r²SCAN predicts that Sc4HfCu [P4/mmm, #123] (at the lattice parameters of Sc4HfAg) has a c-axis resistivity scaling figure of merit (ρ_0λ) of 30.02 10⁻¹⁶ Ω m².
PBEsol gives Zr2Ru3In [P4/mmm, #123] (at the lattice parameters of Ta2Ru3In) a c-axis resistivity scaling figure of merit (ρ_0λ) of 13.52 10⁻¹⁶ Ω m².
r²SCAN predicts that VAgSi2 [P4/mmm] has a c-axis resistivity scaling figure of merit (ρ_0λ) of 35.21 10⁻¹⁶ Ω m².
PBEsol predicts that lanthanum aluminum germanide [P6/mmm, #191] (at the lattice parameters of LaGaGe) has a c-axis resistivity scaling figure of merit (ρ_0λ) of 29.93 10⁻¹⁶ Ω m².
r²SCAN gives PdCu2Al3 [P4/mmm, #123] a c-axis resistivity scaling figure of merit (ρ_0λ) of 16.11 10⁻¹⁶ Ω m².
r²SCAN predicts that MgRu2Ge2 [I4/mmm] has a c-axis resistivity scaling figure of merit (ρ_0λ) of 79.22 10⁻¹⁶ Ω m².
r²SCAN predicts that LaPt2GaGe [I4mm, #107] has a c-axis resistivity scaling figure of merit (ρ_0λ) of 12.18 10⁻¹⁶ Ω m².
r²SCAN gives Sn2AsS [R-3m, #166] a c-axis resistivity scaling figure of merit (ρ_0λ) of 13.77 10⁻¹⁶ Ω m².
r²SCAN predicts that WMo2 [P4/mmm] has a c-axis resistivity scaling figure of merit (ρ_0λ) of 7.097 10⁻¹⁶ Ω m².
r²SCAN gives Ca2Rh3Sb [R-3m, #166] a c-axis resistivity scaling figure of merit (ρ_0λ) of 15.65 10⁻¹⁶ Ω m².
r²SCAN gives ScHfSn [P4/nmm, #129] a c-axis resistivity scaling figure of merit (ρ_0λ) of 69.29 10⁻¹⁶ Ω m².
r²SCAN predicts that BaZn [P4/mmm, #123] has a c-axis resistivity scaling figure of merit (ρ_0λ) of 13.71 10⁻¹⁶ Ω m² and a total energy with respect to the CsCl structure type of -1.26 meV/atom.